First-principles data

compound; symmetry; case; functional; remark; result
iridium; Fm-3m; randomly distributed substitutional Ar on Ir sites, defect-to-lattice-site ratio 5.8:100; PBEsol; -; "atomic RMSD from ideal lattice sites 0.09 Å; peak principal strain w.r.t. the perfect crystal of equal volume, any cell, error up to 2 percentage points 0.2 %"
an antiparallel bilayer of H-WTe2 on HfS2 in AbC AcA stacking; -; sites lettered from the bottom, anions in capitals, strained to a common lattice; rev-vdW-DF2; "not checked against measurements; rough, as the gap is nearly or fully closed"; "electrostatic potential of the top vacuum region relative to the bottom one 446.7 mV; interlayer shear mode frequency in the rigid-layer approximation 16.2 cm⁻¹; interlayer breathing frequency ω_LB in the rigid-layer model 29.1 cm⁻¹"
reaction in which two HF molecules split the Si–C bond of Si(OSiH3)(OH)2–CH3 (a cluster model of a low-dielectric-constant organosilicate) in water; -; 3 additional explicit water molecules, 1 M preassociated etchant, alternative associative pathway, not the lowest path found; ωB97M-V/C-PCM//B3LYP-D4; this method missed its lab check; Δ‡G at 25 °C (greatest increase from the reactants or any preceding local minimum) 180.2 kJ/mol
β-ZrF4(100) + 1 ZrF4 unit; -; ligand transfer F* + HBr → Br* + HF, which hands Br to the added Zr atom (originally bonded to 6 F), lateral cell area of 1.54 nm²; r2SCAN+rVV10; -; "transition-state Bader charge of the reacting Zr atom 2.83 e; transition-state Bader charge of the reacting F atom -0.69 e; transition-state Bader charge of the reacting H atom 0.45 e; transition-state Bader charge of the reacting Br atom -0.39 e"
bare zinc-blende ZnS(110); -; "etch step *SH + *SH → *S + H2S(g) (H2S forming from SH and a neighbouring SH; once the site has reacted with 2 HCl), lateral cell area of 1.22 nm²"; HSE06-D3(BJ)//r2SCAN+rVV10; "not checked against measurements; a higher saddle may lie on the way; a spin crossing wasn't calculated; other bonds change too; the initial surface may have a lower form; the path doesn't form the gaseous product; the saddle covers only a later part of the step; the saddle covers only part of the step"; reverse activation energy from the adsorbed products 0.95 eV
hydroxylated α-Al2O3(0001) slab carrying 15.3 bridging OH groups per square nanometre; -; "reaction O-H* + (O)2Ta(NMe2)3* → (O)3Ta(NMe2)2* + HNMe2 (later ligand exchange; following O-H* + Ta(NMe2)5 → O-Ta(NMe2)4* + HNMe2 and then O-H* + O-Ta(NMe2)4* → (O)2Ta(NMe2)3* + HNMe2; the grafted Ta is bonded to two O and one OH of the surface), periodic cell with a 1.37 nm² cross section"; HSE06-D3(BJ)//r2SCAN+rVV10; "r2SCAN+rVV10 missed its lab check on barriers; the path ends above the lowest product, and the step's own rise may be far lower"; overall barrier for reaction and desorption, taken as the largest uphill energy difference from any earlier to any later state 1.94 eV
gas-phase dissociative electron attachment e⁻ + Sb(OH)(OiPr)2 → Sb(OH)(OiPr) + OiPr⁻; -; -; PBE0-D3(BJ)//ωB97X-D3(BJ); not checked against measurements; thermodynamic energy threshold E_thr at 0 K 1.59 eV
gaseous NbO2; -; name: niobium dioxide; G0W0@ωB97X-D3(BJ)//ωB97X-D3(BJ); not checked against measurements; "E_B of occupied level 1 (numbered from the HOMO, degenerate levels grouped) 7.9 eV; E_B of occupied level 2 (numbered from the HOMO, degenerate levels grouped) 10.7 eV; E_B of occupied level 3 (numbered from the HOMO, degenerate levels grouped) 11.7 eV; E_B of occupied level 4 (numbered from the HOMO, degenerate levels grouped) 12.1 eV; E_B of occupied level 5 (numbered from the HOMO, degenerate levels grouped) 12.5 eV; E_B of occupied level 6 (numbered from the HOMO, degenerate levels grouped) 13.0 eV"
reaction Ni(Me-amd)2* → Ni(Me-amd)* + Me-amd* on Al/Ni-terminated NiAl(110) precovered with 2.4 Me-amd per nm²; -; 1.64 nm² cell, Me-amd: N,N'-dimethylacetamidinate; rev-vdW-DF2; "this method missed its lab check on clean surfaces' barriers; the barrier may be far too high, as the path may not begin at the reactant's lowest pose; the saddle has no imaginary mode on a rigid slab; it binds differently on the clean surface"; ΔE_TS relative to the clean surface (gas-phase reference for both) 1.84 eV
α-quartz silica; -; defect pair of an interstitial copper atom and a hafnium-on-silicon substitution, charge +2, spin 1/2, about C1 symmetry, nucleus: O with 2 Si at 1.65 to 1.66 Å and 1 Cu at 2.24 Å, 2.24 Å from the atom with the most spin; r2SCAN on HSE06 geometries; -; net unpaired spin inside the atomic Voronoi polyhedron 0.039 electrons
surface reaction BH2OC(CH3)(CHC(CH3)(O))_ads → acac_ads + BH2_ads on Rh(111); -; acac: acetylacetonate; optB88-vdW//rev-vdW-DF2; "the same calculation in rev-vdW-DF2 missed its lab check; a lower, chelated state may have been missed"; intrinsic activation energy of the surface step, from the adsorbed reactant 0.51 eV
the reaction SiH3Cl* → SiH3* + Cl* on Si-terminated tetragonal MoSi2(112) precovered with 3.6 (Cp) per nm²; -; 1.65 nm² cell; RPBE//rev-vdW-DF2; "the barrier may be too high, as the path starts above the reactants' lowest state; the layer rearranges into a higher form than its reference, and a lower one may exist; the search may have missed a lower arrangement of the layer; the clean surface's cell may differ in width"; ΔE_TS relative to the clean surface (gas-phase reference for both) 1.44 eV
perovskite (CaTiO3)_8 containing 2 Ca-site Bi and 2 Ti-site Sc; -; one special quasirandom structure, stress-free, space group P1, pseudo-cubic axes ordered a ≤ b ≤ c; PBEsol on r2SCAN+rVV10 geometries; this method missed its lab check; "electronic contribution to the permittivity along a 6.06; high-frequency dielectric constant along b 5.91; ε^∞_cc 5.97"
amorphous Ga-Zn oxide (Ga:Zn = 1:1); -; O atom (neighbours Ga at 1.84 Å (which has 4 O), Ga at 1.86 Å (4 O), Zn at 2.02 Å (4 O)), defect-free, quenched sample 2, 1 eV broadening, energy scale calibrated to ZnO's measured peak; LAK with a full core hole on r2SCAN geometries; "such values missed their lab check; a learned potential made the glass"; "photon energy at which the O K-edge absorption cross section first reaches 0.25 Mb 532.65 eV; O K-edge absorption centroid position in the 528–548 eV window 538.48 eV; 1st peak energy in O K-XANES (of 3 peaks) 534.9 eV; absorption peak position E_peak at the O K edge (peak 2 of 3) 536.6 eV; photon energy at the 3rd of 3 O K-edge absorption maxima 546.0 eV"
Ga7AlAs8; F-43m; Ru on Al's site, an ordered alloy; r2SCAN with HSE06 band edges; -; "upper limit of the stable charge-state range 1 e; minimum stable charge q_min -1 e"
β-Si3N4; P63/m; Mg on Si's site next to Ti on Si's site, charge -1, C1 symmetry, local vibrational mode: the 2nd highest of 4, mostly of atoms other than the defect's Mg; r²SCAN; may lie within the host's longitudinal optical band; "proportion of the vibrational mode's kinetic energy carried by an N neighbour 1.93 Å away from the Mg of the defect (greater share of 2 such neighbours) 0.29; fraction of the mode's kinetic energy on an N atom 1.93 Å from the defect's Mg (smaller fraction of 2 such atoms) 0.26"
polar orthorhombic hafnium oxide; Pca21; carbon-on-oxygen substitution, O sublattice position coordinated by 4 Hf atoms, mean separation 2.18 Å, total spin magnetization 0 μB (charge state +6), 1 μB (charge state +5), metastable state of the +6 defect; HSE06; "it has rearranged away from the named sites; one charge is never the lowest (negative U); an unsure charge correction; a lower structure may be missing; such energies were too low in their lab check"; "vertical emission energy for recombination of a conduction band electron with the defect in charge state +6 2.11 eV; vertical excitation energy from the VBM to the defect level, initial charge state +6 3.98 eV"
amorphous In-Ga-Zn-O (In:Ga:Zn = 4:1:1); -; O atom (of those within 4 Å) whose 1s level changes most at an O vacancy (charge +2); HSE06 ΔSCF on r2SCAN geometries; "not checked against measurements; a learned potential made the glass; some sites include a lasting rearrangement of the glass"; O 1s XPS BE shift variability between sites (1 SD, n = 31) 0.43 eV
SiO2/strained-Si0.5Ge0.5(001) (in-plane lattice constant of Si); -; "O atom (bonded to 2 Si at 1.60 to 1.64 Å with an angle of 145°; 3.2 Å from the defect's centre; 0.8 Å into the amorphous SiO2 from the interface) at a Si dangling bond (backed by two Si and one Ge, a model of the Pb1 centre) (charge -1; 0.7 Å into the Si0.5Ge0.5 from the interface) in a stack"; r2SCAN ΔSCF on HSE06 geometries; "atoms' shifts narrowly missed their lab check; one small model of the interface; the alloy is an ordered stand-in"; oxygen 1s binding energy minus its average over the interior of the amorphous SiO2 lacking the defect -1.34 eV
Sb diffusion along the coincidence interface of Rh(111) with Ti-terminated TiN(111); -; matched at 16:13 surface cells, rotated by 13.9°, TiN strained by -0.4% and -0.4%; r²SCAN; "this method missed its lab check; an idealized interface"; "relative energy of substitutional Sb, referenced to the most stable Sb state there 0.00 eV; energy of the Sb–vacancy pair on the Rh lattice sites above the Sb ground-state configuration there 1.13 eV"
GeSe glass; -; reaction Ge-Ge + NH3 → Ge-NH2 + H-Ge of one molecule with one Ge-Ge bond, at one 2.5 Å bond picked for a low transition state and for a low product, with the attacked Ge bonded to 3 Se and 1 Ge, and the leaving Ge to 4 Ge at angles of 82°, 107° and 112° to the bond; PBE0-D3(BJ) on r2SCAN+rVV10 geometries; a learned potential made the glass; "calculated HOMO–LUMO gap at Γ of the initial molecule-free cell 1.97 eV; calculated Γ-point band gap of the supercell in the pre-reaction complex 2.01 eV; calculated E_g(Γ) at the transition state 2.12 eV; calculated E_g (supercell, Γ, product state) 2.11 eV"
PtF6 (g) + 3 CH3CH2OH (g) = Pt (s) + 3 CH3CHO (g) + 6 HF (g); -; -; RPBE//rev-vdW-DF2; this method missed its lab check, putting depositions too far uphill; "reaction energy without zero-point or thermal corrections -6.25 eV; Gibbs free energy change at 200 °C for gaseous reactants and products each at 1 bar -10.11 eV; Gibbs free energy change at 300 °C for gaseous reactants and products each at 1 bar -10.83 eV; Gibbs free energy change at 400 °C for gaseous reactants and products each at 1 bar -11.55 eV"
atomic H adsorbed on Ru(10-15) precovered with 1.8 dmpd per nm²; -; 1.69 nm² cell, dmpd: 2,4-dimethylpentadienyl; rev-vdW-DF2; -; "q_ads (Bader) -0.28 e; work function change upon adsorption, ΔΦ 0.04 eV; wavenumber of the stiffest harmonic adsorbate mode 1129 cm⁻¹"
HfSi2(s) formation via HfI4(g) + 4 SiH2Cl2(g) → HfSi2(s) + 2 SiI2(g) + 8 HCl(g); -; -; optB88-vdW//rev-vdW-DF2; this method missed its lab check, putting depositions too far uphill; "reaction energy without zero-point or thermal corrections 9.76 eV; Gibbs free energy change at 200 °C for gaseous reactants and products each at 1 bar 6.44 eV; Gibbs free energy change at 300 °C for gaseous reactants and products each at 1 bar 5.80 eV; Gibbs free energy change at 400 °C for gaseous reactants and products each at 1 bar 5.16 eV"
amorphous indium-gallium oxide (1:2 In:Ga); -; "In atom (neighbours O at 2.03, 2.06, 2.16, 2.22 and 2.25 Å; nearest metal Ga at 3.04 Å; 7.1 Å from the defect) at an O vacancy holding one H (charge 0; as H on metal; the missing O was bonded to 2 In and 2 Ga; nearest metals Ga at 1.7 Å, Ga at 2.3 Å, In at 2.4 Å, In at 2.6 Å and Ga at 3.6 Å)"; r²SCAN; "not checked against measurements; a learned potential made the glass; it may ionize in a larger cell; this method's Ga and In couplings were 30 to 70% too small in two measured radicals; the isotropic part lacks core polarization; this form is never the stable one in HSE06"; "isotropic part of the ¹¹⁵In hyperfine tensor 175 MHz; ¹¹⁵In HFCC (smallest-magnitude principal component) 169 MHz; A_mid(¹¹⁵In) (hyperfine principal value of intermediate magnitude) 170 MHz; principal value of A(¹¹⁵In) with the largest magnitude 187 MHz"
4H-silicon carbide; P63mc; defect pair of a scandium-on-silicon substitution and a fluorine-on-carbon substitution, global-minimum configuration found for each charge state; HSE06; "its two charges lie on unlike sites or axes; a charge isn't stable at this strain; not checked against measurements"; ε(+1/0) − E_VBM at -2% biaxial (001) strain 1.098 eV
H-passivated Si(100)-2×1 surface made up of H–Si–Si–H dimers; -; "band of the symmetric Si-O stretch of O bonded to C and Si (mixed with the Si-C stretch of CH2 bonded to C and Si; one mode per cell) at the reacting site after the step Si-H* + Si(nPr)(OMe)3 → Si-Si(nPr)(OMe)2* + MeOH, lateral cell size 1.2 nm²"; r2SCAN+rVV10; the product may have lower forms; contribution of the assigned motion to the band 47 %
substitutional P on the C site with added H near the SiO2/4H-SiC{0001} interface; -; interface 1 (SiO2 on the silicon face, (0001), of 4H-SiC), 3.8 Å into the 4H-SiC; r²SCAN; "one site in one model; not checked against measurements"; E_b(H) at constant q = +1 (vs. free H atom, E_b > 0 means bound) -0.37 eV
Al(CH3)2Cl on the Al/Ir-terminated (110) surface of IrAl at an initial F coverage of 9.8 atoms nm⁻²; -; simulation cell of 1.02 nm² in the surface plane; r2SCAN+rVV10//rev-vdW-DF2; "the same calculation in rev-vdW-DF2 missed its lab check on clean surfaces; the surface itself rearranges; the layer rearranges into a higher form than its reference, and a lower one may exist; an adsorbed state may be short-lived; it may split as it lands; the layer has a lower arrangement that the search missed; the search may have missed a lower arrangement of the layer; may include a further rebuilding of the surface"; "E_ads (negative if bound) -3.03 eV; coverage-induced change in adsorption energy from the clean surface (positive if weaker) -0.82 eV"
reaction AlH(CH3)2* → AlH(CH3)* + CH3* on Al-terminated θ-CuAl2(001) precovered with 3.8 (Cp) per nm²; -; simulation cell of 1.83 nm² in the surface plane; rev-vdW-DF2; "this method missed its lab check on clean surfaces' barriers; the barrier may be far too high, as the path may not begin at the reactant's lowest pose; the saddle has no imaginary mode on a rigid slab; the surface itself rearranges; the layer rearranges into a higher form than its reference, and a lower one may exist; the search may have missed a lower arrangement of the layer; it binds differently on the clean surface; the clean surface's cell may differ in width"; ΔE_TS relative to the clean surface (gas-phase reference for both) 1.85 eV
amorphous indium-gallium oxide (1:5 In:Ga); -; "In atom (with a share of the trapped electrons; neighbours O at 2.14, 2.31, 2.38, 2.38 and 2.39 Å; nearest metal Ga at 2.66 Å; 1.99 Å from the defect) at an O vacancy (charge 0; the missing O was bonded to 1 In and 2 Ga; nearest metals Ga at 1.4 Å, In at 2.0 Å, Ga at 2.7 Å, Ga at 2.9 Å and Ga at 3.3 Å)"; LAK on r2SCAN geometries; "such values missed their lab check, which had only other elements; a learned potential made the glass"; "¹¹⁵In C_Q -404 MHz; η (EFG) 0.19"
orthorhombic antimony selenide; -; zirconium-on-antimony substitution, Wyckoff position 4c, coordinated by 5 Se at an average distance of 2.84 Å, most favourable growth conditions, Δμ_Zr = -3.76 eV and Δμ_Sb = 0 eV relative to the elemental phases; r2SCAN+rVV10 with HSE06 band edges; not checked against measurements; "defect formation energy ΔH_D,q (q = +1, E_F = E_V) -0.05 eV; defect formation energy ΔH_D,q (q = -1, E_F = E_V) 2.17 eV; formation energy (E_F = E_g/2) 0.66 eV"